First-principles data

r2SCAN on r2SCAN+rVV10 geometries run on trimethylsilylated α-cristobalite SiO₂(101) (2.4 OSiMe3/nm², 2.4 OH/nm²), surface C atom (bonded to 3 H, and to Cl of the adsorbate; 0.4 Å below the adsorbate-free surface's top heavy atom) beside reacted ClF3 (split into CH3Cl (with CH3 from the slab, with no bond to the surface), CH3F (with CH3 from the slab, with no bond to the surface) and 2 × F (on Si)), surface concentration Γ = 0.61 nm⁻² (remark: one of several forms of this termination; other products may be lower) finished: Q_Bader of C (ground state) = 0.09 e, atoms-in-molecules (AIM) charge on C with the core vacancy present and its charge counted = -0.92 e
r2SCAN on r2SCAN+rVV10 geometries run on Ru(0001) slab with an ordered (2×2) overlayer of O adatoms in threefold hcp positions (¼ monolayer), C atom (in CO; bonded to O, and to Ru of the surface) of reacted W(CO)6 (split into C5O5W (on Ru) and CO (on Ru)), surface concentration Γ = 0.99 nm⁻² (remark: other products may be lower) finished: Q_Bader of C (ground state) = 0.89 e, atoms-in-molecules (AIM) charge on C with the core vacancy present and its charge counted = 0.23 e, ΔN_Bader of the adsorbate (core-hole state minus ground state, overestimates charge transfer) = 1.10